Simulation summary

According to DFT (r2SCAN), SnZn<sub>2</sub>Pt<sub>2</sub>RhY<sub>3</sub> [Amm2] has a mean Bader charge (Y) of 1.74 e, a mean Bader charge (Rh) of -1.28 e, a mean Bader charge (Pt) of -1.85 e, a mean Bader charge (Zn) of -0.07 e and a mean Bader charge (Sn) of -0.08 e.